Calculated properties

Crystal	Space group	System	Method	Remark	Result
HCl/C54-TiSi₂(111) (Si termination, Cl precoverage 10.3 nm⁻²)	-	surface cell area 1.36 nm²	rev-vdW-DF2	the surface itself rearranges; the layer rearranges into a lower form than its reference; an adsorbed state may be short-lived; the layer has a lower arrangement that the search missed; may include a further rebuilding of the surface	net Bader charge of the adsorbate -0.02 e; Δφ on adsorption 0.18 eV; top harmonic vibrational frequency of the adsorbed species 2689 1/cm
hexagonal gallium(III) nitride	-	W in an interstitial position, charge +3, spin 1/2, about Cs symmetry, nucleus: W with 5 N at 1.97 to 2.49 Å and 1 Ga at 2.40 Å, part of the defect and with the most spin	HSE	transition-metal guests' couplings missed their lab check; the orbital term is left out, and may be large; the isotropic part lacks core polarization; in a test radical the isotropic part was over 25% off the all-electron value	axial part b of the tungsten-183 hyperfine interaction (A∥ = a_iso + 2b) -29.4 MHz
sinoite (disilicon dinitride oxide)	-	Co in an interstitial position, chemical potentials referenced to the elemental phases	HSE	a lower state may be missing; a hybrid suits this metal reservoir poorly; not checked against measurements	defect formation energy at the valence band maximum (q = -3) 20.30 eV
electron-induced loss of a singly charged chlorine cation from gas-phase TaClBr₂ leaving neutral TaBr₂ and 2 free electrons	-	-	PBE0-D3(BJ)//ωB97X-D3(BJ)	not checked against measurements; a ground state's spin is unsure	Eth (thermochemical, 0 K) 17.70 eV
low-density amorphous structure of InGaZnO₄ at 4.75 grams per cubic centimetre	-	Zn atom (neighbours O at 1.90, 1.93 and 1.94 Å; H at 1.76 Å; nearest metal Zn at 2.92 Å; 1.76 Å from the defect) at interstitial H (charge 0; as H on metal; nearest metals Zn at 1.8 Å, Zn at 1.8 Å, In at 2.7 Å, Ga at 2.9 Å and In at 3.1 Å)	r²SCAN	a learned potential made the glass; the structure isn't a minimum in HSE06; the isotropic part lacks core polarization; this form is never the stable one in HSE06	contact hyperfine coupling to the Zn-67 nucleus -10.1 MHz; ⁶⁷Zn hyperfine principal value (smallest in magnitude) 5.5 MHz; principal ⁶⁷Zn hyperfine coupling constant of intermediate magnitude -12.0 MHz; largest-magnitude ⁶⁷Zn A-tensor principal component -23.7 MHz
perovskite SrTiO3 with 4 La for Sr and 4 Ga for Ti in 8 formula units	-	one quasi-random cell, stress-free, space group P1, pseudocubic axes a ≤ b ≤ c, single domain at 0 K and fixed strain	GGA-PBEsol	the same calculation in r2SCAN+rVV10 missed its lab check; the cell is polar, so this may be a frozen ferroelectric's response; omits the quantum motion that keeps real SrTiO3 non-polar	dielectric constant along a between fields of ±1 MV/cm 63.5; P(1 MV/cm) − P(0) along a in the stiffer sense 5.39 μC/cm²; energy storage density at 1 MV/cm along the a axis, in the stiffer sense 2.55 J/cm³; induced polarization P_ind (1 MV/cm, E ∥ a, softer sense) 5.67 μC/cm²; Wst (1 MV/cm, E ∥ a, softer sense) 2.70 J/cm³
gas-phase reaction cyclo[C(CH3)CH2CH2CH2CH] → MeCpH + H2	-	MeCpH: 1-methylcyclopentadiene	rev-vdW-DF2//PBE0-D3(BJ)	not checked against measurements	molar reaction enthalpy at 298 K 88.4 kJ mol⁻¹
EtOH/Pt(111) (clean surface)	-	0.94 intact molecules per nm²	r2SCAN+rVV10	-	distortion energy of the surface on adsorption 0.03 eV; ΔE_def of the adsorbate 0.03 eV; interaction energy of the deformed adsorbate and surface -0.89 eV; nonlocal dispersion contribution to the adsorption energy -0.34 eV
octafluorocyclobutane adsorbed on 4H-SiC(0001), with one H on each top Si atom	-	1.02 intact molecules per nm²	ωB97M-V//r2SCAN+rVV10	not checked against measurements	ΔE_ads (negative means binding) -0.30 eV
diamond cubic Si	Fd-3m	C on Si's site next to interstitial H, net spin 0 μB at charge +1 and 1 μB at charge 0	r²SCAN	one charge would lose its carrier to a band; such values missed their lab check	Franck–Condon relaxation energy in charge state +1 after a vertical transition from charge state 0 0.08 eV; Huang–Rhys factor on the q = +1 potential energy surface, starting from the q = 0 structure 2.8; effective harmonic phonon energy of the q = +1 potential energy curve in the +1/0 configuration coordinate diagram 29 meV; Franck–Condon relaxation energy in charge state 0 after a vertical transition from charge state +1 0.07 eV; Huang–Rhys factor on the q = 0 potential energy surface, starting from the q = +1 structure 2.6; effective harmonic phonon energy of the q = 0 potential energy curve in the +1/0 configuration coordinate diagram 27 meV
ring species cyclo[C(CH₂CH₃)(Si)CHCHCHCH] adsorbed on Si-terminated IrSi(011), axes ordered b < a < c	-	-	rev-vdW-DF2	this method missed its lab check	formation energy referenced to gas-phase CH₄, SiH₄ and H₂ 5.17 eV
trigonal Rb₂Hg₇	P-3m1	r2SCAN-optimized geometry	r²SCAN	-	Sharvin conductance per unit area through the (0001) plane 0.255 ×10¹⁵ S/m²; Sharvin conductance per unit area through the (10-10) plane 0.256 ×10¹⁵ S/m²; Sharvin conductance per unit area through the (11-20) plane 0.261 ×10¹⁵ S/m²; Sharvin conductance per unit area through the (10-11) plane 0.268 ×10¹⁵ S/m²
CH2 adsorbed on Ru(0001), with a full layer of H in fcc hollows	-	coverage 0.99 per nm², intact	vdW-DF2	not checked against measurements; a bond of the surface opens	ΔE_ads (negative means binding) -3.57 eV
isolated neutral Ar–Ru atom pair	-	most stable electronic state found, E = 0 for the dissociated atoms	scalar-relativistic CCSD(T)	not checked against measurements	interatomic potential at 0.3 Å 5613.7 eV; interatomic potential at 0.35 Å 3895.6 eV; interatomic potential at 0.4 Å 2704.6 eV; interatomic potential at 0.45 Å 1936.7 eV; interatomic potential at 0.5 Å 1427.4 eV; interatomic potential at 0.6 Å 824.3 eV
layered hexagonal (held flat) GaN with Zn on 16.7% of the cation sites and Ti on 16.7% of the cation sites	-	stress-free, one quasi-random Ga32Zn8Ti8N48 cell	GGA-PBEsol	not checked against measurements	a-axis length 3.346 Å; cell parameter c 4.621 Å
amorphous In-Zn-O with In:Zn = 5:1	-	Zn atom (bonded to 4 O at 1.87 to 2.08 Å), quenched structure 2, no defects	r²SCAN	such values missed their lab check; a learned potential made the glass; the sign means little, as η is near 1	⁶⁷Zn quadrupole coupling constant (C_Q) -23.6 MHz; quadrupolar asymmetry parameter ηQ 1
the first intermediate in the aqueous cleavage of the Si-C bond of Si(CH3)2(OH)-CH3 (a cluster model of a low-k organosilicate) by acid hydrolysis with H3O⁺	-	3 further explicit waters, etchant at 1 mol/L, dissociative path; at this point: with the bond broken and nothing in its place	B3LYP-D4/C-PCM	-	length of the Si–C bond to the leaving group 2.838 Å
pristine NiAl(110)	-	surface Al atom (bonded to 6 Ni and 2 Al, and to N of the adsorbate; 0.2 Å above the adsorbate-free surface's top heavy atom; one of 2 alike) beside reacted SiH(NMe2)3 (split into C6H18N3Si (on Al and Ni) and H (on Ni)), coverage = 1.08/nm2	RPBE ΔSCF on r2SCAN+rVV10 geometries	its lab check passed, but had no case like this; other products may be lower	Al 2p3/2 core-level shift with respect to the substrate line 0.42 eV
LaNiSn	Pnma	r2SCAN structure, axes b < c < a	r2SCAN with spin–orbit coupling	-	mean Fermi velocity vF 3.14 ×10⁵ m/s
Ce-doped anatase TiO₂ (4 Ce replacing Ti per 8 f.u.)	-	single stress-free SQS cell, P21	r2SCAN+rVV10	not checked against measurements; the anatase cell is probably only metastable; the anatase cell is partly reconstructed	lattice constant along the shortest axis 4.156 Å; intermediate unit-cell dimension 4.156 Å; largest lattice constant 9.796 Å; Vf.u. 42.05 Å³; max. displacement from ideal site 0.79 Å
Si DB backed by three O atoms near the Si(110)/SiO₂ interface	-	4.3 Å from interface 2 on the amorphous SiO₂ side, EF at the valence-band top of Si, relative to molecular H₂	HISS	one site in one model; not checked against measurements	formation energy of the charge state +1 defect from the hydrogen-passivated site 0.98 eV; formation energy of the charge state 0 defect from the hydrogen-passivated site 2.06 eV; formation energy of the charge state -1 defect from the hydrogen-passivated site 4.46 eV
ZrO₂ in the polar orthorhombic Pca2_1 structure with Y replacing 6.25% and Ga replacing 6.25% of the cations, charge-balanced by vacancies on 3.12% of the O sites	-	stress-free, single Zr₂₈Y₂Ga₂O₆₂ special quasirandom structure, collective polarization reversal through the Pbcm intermediate with oxygen crossing the cation planes	HSE06 on r2SCAN+rVV10 geometries	-	calculated band gap (at the transition state) 4.74 eV
amorphous In-Ga-O with In:Ga = 3:1	-	Ga atom (bonded to 4 O at 1.81 to 1.88 Å), quenched structure 2, no defects	HSE06 on r2SCAN geometries	such values missed their lab check; a learned potential made the glass	C_Q(⁷¹Ga) 18.8 MHz
Hf₀.₅Zr₀.₅O₂ in the tetragonal P42/nmc phase	-	Hf₁₆Zr₁₆O₆₄ SQS supercell, one configuration, matched to the polar phase's (101) plane at +3% biaxial strain, own lowest-energy orientation	DFT-LDA	not checked against measurements; the tetragonal cell is distorted, and is tetragonal only on average	calculated band gap 4.21 eV
gas-phase reaction [La(SiH3)3]2 → 2 La(SiH3)3	-	-	CCSD(T)//PBE0-D3(BJ)	not checked against measurements; a species has a lower, rearranged form	reaction enthalpy for dissociation at 298 K 341.5 kJ mol⁻¹
Mo(110) surface with a 1/2 ML (2×1) oxygen overlayer in threefold sites	-	N atom (bonded to 2 C and Hf, and to Mo of the surface) of intact adsorbed Hf(NMe2)4, coverage = 0.89/nm2	r2SCAN+rVV10	partly dissociated, with a bond stretched by over 18%; at best metastable, as a reacted form is lower	minimum N–C bond length 1.47 Å; d_max(N–C) 1.48 Å; r(N-Hf) 2.24 Å; r(N_ads–Mo_surf) 2.30 Å; z coordinate relative to the highest non-hydrogen atom of the slab without adsorbate 1.3 Å
acid hydrolysis of the Si–N bond of Si(NH₂)₂-NH in the Si(NH₂)₂NH(SiH₂NH) ring (silicon nitride cluster model) with H₃O⁺ in aqueous solution	-	associative attack at 1 molar etchant, with 3 more water molecules included explicitly	ωB97M-V/SMD//B3LYP-D4	this method missed its lab check; probably overstates the barrier, as another protonated group would leave first; ωB97M-V's Si-N barriers are far below those from measured etch rates	Gibbs free energy barrier at 25 °C (largest rise from the reactants or any preceding minimum) 23.1 kJ mol⁻¹; log10 of the Eyring rate constant per bond (s⁻¹) at 25 °C and 1 M etchant 8.7
amorphous InGaZnO_x (In/Ga/Zn molar ratio 10/1/1)	-	In atom (bonded to 4 O and 1 H; to 4 O without the defect; 2.28 Å from the defect) at interstitial H (charge -1; as H on metal; nearest metals In at 1.9 Å, In at 2.3 Å, In at 2.9 Å, Ga at 3.1 Å and Ga at 3.4 Å)	HSE06 on r2SCAN geometries	such values missed their lab check, which had only other elements; a learned potential made the glass; usually not the lowest form at this charge	¹¹⁵In nuclear quadrupole coupling constant (C_Q) -166 MHz
(111) surface of non-polar orthorhombic (Pbcn) Hf0.5Zr0.5O2	-	with water at a chemical potential of -1.0 eV from a free molecule's energy at 0 K, lowest termination found	r2SCAN+rVV10	this method missed its lab check	surface energy 1.01 J/m²
interstitial Pt inside the layer in free-standing monolayer 1T-PtS2	-	-	HSE	the same atoms are lower as another defect; not checked against measurements	binding energy of the free neutral atom to the sheet (positive if bound) 2.05 eV
a-HfO₂/a-InGa₃Zn₂O₈ stack	-	O atom (bonded to 1 Ga at 1.84 Å, 2 Zn at 2.00 to 2.05 Å and 1 In at 2.16 Å; 3.6 Å into the amorphous InGa3Zn2O8 from the interface) in a stack	HSE	one small model of the interface	ground-state O partial charge from intrinsic atomic orbitals -1.03 e
copper interstitial in amorphous Hf₂Si₂O₅N₂	-	total cell charge 0, mean over cells of the lowest-energy site	r²SCAN	not checked against measurements; a learned potential made the glass; charge or spin leaves the guest in some cells	insertion energy relative to bulk Cu 2.00 eV; incorporation energy relative to an isolated Cu atom -1.90 eV